Computed values

Formula  Symmetry  Case  Theory  Remark  Result  measured
NaKSeO4  I-4  -  PBEsol  -  shear modulus (Hill average) 5.55 GPa; Young's modulus (Hill average) 15.44 GPa; elastic constant C11 38.74 GPa; elastic constant C12 20.84 GPa; elastic constant C13 19.46 GPa  -
IrRu<sub>2</sub>MnV<sub>2</sub>  I4/mmm  -  PET-OMat-S (machine-learned potential)  not the ground state  shear modulus (Hill average) 71.36 GPa; Young's modulus (Hill average) 192.3 GPa; highest zone-centre vibration of the computed cell 260.9 cm⁻¹; Poisson's ratio (Hill average) 0.348; longitudinal speed of sound in a polycrystal 5.276 km/s; transverse speed of sound in a polycrystal 2.550 km/s  -
CdNa<sub>2</sub>SbH  P4/mmm  -  PET-MAD-S 1.6 (machine-learned potential)  -  shear modulus (Hill average) 24.85 GPa; Young's modulus (Hill average) 60.94 GPa; elastic constant C11 88.81 GPa; elastic constant C12 6.30 GPa; elastic constant C13 25.55 GPa; elastic constant C33 47.35 GPa  -
Zr<sub>3</sub>B<sub>4</sub>  Immm  -  PET-OMAD-S (machine-learned potential)  -  shear modulus (Hill average) 146.4 GPa; Young's modulus (Hill average) 346.7 GPa; Poisson's ratio (Hill average) 0.184; longitudinal speed of sound in a polycrystal 7.703 km/s; transverse speed of sound in a polycrystal 4.793 km/s; elastic Debye temperature 690.9 K  -
VTi3C2N2  P4/mmm  -  GFN1-xTB (tight binding)  -  shear modulus (Hill average) 123.1 GPa; Young's modulus (Hill average) 317.6 GPa; elastic constant C11 414.3 GPa; elastic constant C12 170.9 GPa; elastic constant C13 166.2 GPa; elastic constant C33 436.6 GPa  -
Sn<sub>7</sub>InPt<sub>4</sub>  P-43m  -  r2SCAN  -  shear modulus (Hill average) 33.90 GPa; Young's modulus (Hill average) 91.95 GPa; highest zone-centre vibration of the computed cell 178.5 cm⁻¹; Poisson's ratio (Hill average) 0.356; longitudinal speed of sound in a polycrystal 3.781 km/s; transverse speed of sound in a polycrystal 1.787 km/s  -
BaRa2PbF8  P4/mmm  -  PBE0-1/3+SOC  -  shear modulus (Hill average) 23.81 GPa; Young's modulus (Hill average) 63.06 GPa; highest zone-centre vibration of the computed cell 319.8 cm⁻¹; energy of mixing from BaRa3F8 and BaPb3F8 in the Pm-3m structure 8.946 meV/atom; Poisson's ratio (Hill average) 0.324; longitudinal speed of sound in a polycrystal 3.735 km/s  -
SnCdAg<sub>2</sub>SSe<sub>3</sub>  Cm  -  PBEsol  -  shear modulus (Hill average) 14.03 GPa; Young's modulus (Hill average) 38.81 GPa; Poisson's ratio (Hill average) 0.383; longitudinal speed of sound in a polycrystal 3.611 km/s; transverse speed of sound in a polycrystal 1.575 km/s; elastic Debye temperature 178.2 K  -
SrZnP  C2/m  -  PET-OMat-S (machine-learned potential)  -  shear modulus (Hill average) 23.34 GPa; Young's modulus (Hill average) 60.18 GPa; Poisson's ratio (Hill average) 0.289; longitudinal speed of sound in a polycrystal 4.319 km/s; transverse speed of sound in a polycrystal 2.352 km/s; elastic Debye temperature 270.3 K  -
AuVTi<sub>2</sub>  Ama2  -  PET-OMAD-S (machine-learned potential)  -  shear modulus (Hill average) 77.67 GPa; Young's modulus (Hill average) 199.5 GPa; Poisson's ratio (Hill average) 0.284; longitudinal speed of sound in a polycrystal 5.247 km/s; transverse speed of sound in a polycrystal 2.880 km/s; elastic Debye temperature 385.6 K  -
Ca<sub>4</sub>PAsO  I4mm  -  PBEsol  -  shear modulus (Hill average) 43.92 GPa; Young's modulus (Hill average) 106.7 GPa; elastic constant C11 140.9 GPa; elastic constant C12 22.88 GPa; elastic constant C13 31.46 GPa  -
HfRhSi2  Pmn21  -  PET-OMat-S (machine-learned potential)  -  shear modulus (Hill average) 58.89 GPa; Young's modulus (Hill average) 158.2 GPa; Poisson's ratio (Hill average) 0.344; longitudinal speed of sound in a polycrystal 5.168 km/s; transverse speed of sound in a polycrystal 2.523 km/s; elastic Debye temperature 341.0 K  -
Ga<sub>3</sub>TlTe<sub>4</sub>S<sub>4</sub>  P1  -  PET-OMat-S (machine-learned potential)  -  shear modulus (Hill average) 9.36 GPa; Young's modulus (Hill average) 23.17 GPa; highest zone-centre vibration of the computed cell 274.8 cm⁻¹; Poisson's ratio (Hill average) 0.238; longitudinal speed of sound in a polycrystal 2.288 km/s; transverse speed of sound in a polycrystal 1.342 km/s  -
Sr4AsSe2I  P2/m  -  PET-OMat-S+D3(BJ) (machine-learned potential)  -  shear modulus (Hill average) 23.44 GPa; Young's modulus (Hill average) 58.43 GPa; highest zone-centre vibration of the computed cell 168.8 cm⁻¹; Poisson's ratio (Hill average) 0.246; longitudinal speed of sound in a polycrystal 3.892 km/s; transverse speed of sound in a polycrystal 2.259 km/s  -
GaPtNiLa  R3m  -  SevenNet-0 (machine-learned potential)  -  shear modulus (Hill average) 26.33 GPa; Young's modulus (Hill average) 72.57 GPa; elastic constant C11 149.8 GPa; elastic constant C12 81.58 GPa; elastic constant C13 79.57 GPa; elastic constant C33 118.6 GPa  -
PbBaTe<sub>2</sub>  R-3m  -  PET-MAD-S 1.6 (machine-learned potential)  -  shear modulus (Hill average) 19.88 GPa; Young's modulus (Hill average) 50.08 GPa; elastic constant C11 59.71 GPa; elastic constant C12 17.14 GPa; elastic constant C13 26.92 GPa; elastic constant C33 51.42 GPa  -
FeRuO<sub>3</sub>  Amm2  -  SevenNet-0 (machine-learned potential)  not the ground state; doubtful: it relaxed to a cell whose proportions differ from the given one's by over 8%  shear modulus (Hill average) 17.45 GPa; Young's modulus (Hill average) 50.00 GPa; Poisson's ratio (Hill average) 0.433; longitudinal speed of sound in a polycrystal 5.261 km/s; transverse speed of sound in a polycrystal 1.812 km/s; elastic Debye temperature 262.2 K  -
In2GaAlSb2AsP  Cm  -  SevenNet-l3i5 (machine-learned potential)  -  shear modulus (Hill average) 22.38 GPa; Young's modulus (Hill average) 58.14 GPa; highest zone-centre vibration of the computed cell 332.3 cm⁻¹; energy of mixing from In2GaAlAs3P and In2GaAlSb3P in the Cm structure -1.153 meV/atom; Poisson's ratio (Hill average) 0.299; Vickers hardness (empirical estimate) 3.379 GPa  -
ordered GaP<sub>0.2</sub>As<sub>0.4</sub>Sb<sub>0.4</sub>  R3m  -  PBEsol  -  shear modulus (Hill average) 35.64 GPa; Young's modulus (Hill average) 89.74 GPa; elastic constant C11 112.5 GPa; elastic constant C12 40.57 GPa; elastic constant C13 30.89 GPa; elastic constant C33 128.5 GPa  -
AgNi<sub>3</sub>Co<sub>2</sub>  P4/mmm  -  EAM (force field)  -  shear modulus (Hill average) 49.64 GPa; Young's modulus (Hill average) 133.1 GPa; elastic constant C11 219.2 GPa; elastic constant C12 69.72 GPa; elastic constant C13 124.2 GPa; elastic constant C33 175.2 GPa  -
Mg<sub>4</sub>N<sub>2</sub>Se  Cmcm  -  PET-OMat-S (machine-learned potential)  -  shear modulus (Hill average) 51.51 GPa; Young's modulus (Hill average) 129.3 GPa; Poisson's ratio (Hill average) 0.255; longitudinal speed of sound in a polycrystal 6.801 km/s; transverse speed of sound in a polycrystal 3.901 km/s; elastic Debye temperature 531.4 K  -
BaSO<sub>3</sub> (barium sulfite)  P2<sub>1</sub>/m  -  PET-OMAD-S (machine-learned potential)  -  shear modulus (Hill average) 26.78 GPa; Young's modulus (Hill average) 68.28 GPa; Poisson's ratio (Hill average) 0.275; longitudinal speed of sound in a polycrystal 4.383 km/s; transverse speed of sound in a polycrystal 2.441 km/s; elastic Debye temperature 320.7 K  -
ordered In<sub>0.5</sub>Al<sub>0.5</sub>Se  C2/c  -  PBEsol  -  shear modulus (Hill average) 13.09 GPa; Young's modulus (Hill average) 32.96 GPa; highest zone-centre vibration of the computed cell 405.6 cm⁻¹; Poisson's ratio (Hill average) 0.259; longitudinal speed of sound in a polycrystal 2.853 km/s; transverse speed of sound in a polycrystal 1.627 km/s  -
zinc-blende aluminum arsenide  -  at 6 GPa  LDA  -  shear modulus (Hill average) 41.01 GPa; Young's modulus (Hill average) 108.2 GPa; elastic constant C11 135.2 GPa; elastic constant C12 82.64 GPa; elastic constant C44 55.23 GPa  AlAs (F-43m) at ambient pressure: shear modulus 44 GPa, Young's modulus 116 GPa; AlAs (zinc blende, F-43m) at ambient pressure: C12 57.2 GPa (300 K), C44 57.2 GPa (300 K); AlAs (zincblende, F-43m) at ambient pressure: C11 119.9 GPa
ordered Ge<sub>0.8</sub>Sn<sub>0.2</sub>  R3m  -  MACE-MPA-0 (machine-learned potential)  -  shear modulus (Hill average) 29.32 GPa; Young's modulus (Hill average) 76.15 GPa; elastic constant C11 104.8 GPa; elastic constant C12 43.10 GPa; elastic constant C13 38.65 GPa; elastic constant C33 117.6 GPa  -
PbCd<sub>2</sub>SiPAs<sub>3</sub>  P1  -  SevenNet-0 (machine-learned potential)  -  shear modulus (Hill average) 8.92 GPa; Young's modulus (Hill average) 25.10 GPa; highest zone-centre vibration of the computed cell 409.9 cm⁻¹; Poisson's ratio (Hill average) 0.407; longitudinal speed of sound in a polycrystal 3.244 km/s; transverse speed of sound in a polycrystal 1.285 km/s  -
HfH2SeS  C2/m  -  rVV10  -  shear modulus (Hill average) 12.97 GPa; Young's modulus (Hill average) 31.71 GPa; energy of mixing from HfH2Se2 and HfH2S2 in the C2/m structure 0.254 meV/atom; Poisson's ratio (Hill average) 0.223; longitudinal speed of sound in a polycrystal 2.734 km/s; transverse speed of sound in a polycrystal 1.633 km/s  -
ordered Sn<sub>0.4375</sub>Ge<sub>0.5625</sub>  P3m1  -  PET-OMAD-S (machine-learned potential)  -  shear modulus (Hill average) 23.53 GPa; Young's modulus (Hill average) 60.95 GPa; elastic constant C11 81.26 GPa; elastic constant C12 35.25 GPa; elastic constant C13 28.91 GPa; elastic constant C33 97.82 GPa  -
Zn3HgSe2STe  Pm  -  PBEsol  -  shear modulus (Hill average) 22.75 GPa; Young's modulus (Hill average) 60.33 GPa; highest zone-centre vibration of the computed cell 263.9 cm⁻¹; energy of mixing from Hg4Se2STe and Zn4Se2STe in the Pm structure 21.55 meV/atom; Poisson's ratio (Hill average) 0.326; longitudinal speed of sound in a polycrystal 3.804 km/s  -
InLiNa<sub>2</sub>BrCl<sub>5</sub>  P1  -  PET-MAD-S 1.6 (machine-learned potential)  -  shear modulus (Hill average) 8.79 GPa; Young's modulus (Hill average) 22.25 GPa; highest zone-centre vibration of the computed cell 281.0 cm⁻¹; energy of mixing from Na2LiInBr6 and Na2LiInCl6 in the R3 structure 1.033 meV/atom; Poisson's ratio (Hill average) 0.265; longitudinal speed of sound in a polycrystal 3.168 km/s  -
NiCoRh<sub>2</sub>  C2/m  -  SevenNet-l3i5 (machine-learned potential)  -  shear modulus (Hill average) 72.47 GPa; Young's modulus (Hill average) 189.9 GPa; Poisson's ratio (Hill average) 0.310; longitudinal speed of sound in a polycrystal 5.026 km/s; transverse speed of sound in a polycrystal 2.635 km/s; elastic Debye temperature 374.5 K  -
Cu<sub>2</sub>Mo  C2/c  -  EAM (force field)  -  shear modulus (Hill average) 46.88 GPa; Young's modulus (Hill average) 124.1 GPa; Poisson's ratio (Hill average) 0.323; longitudinal speed of sound in a polycrystal 4.483 km/s; transverse speed of sound in a polycrystal 2.292 km/s; elastic Debye temperature 318.4 K  -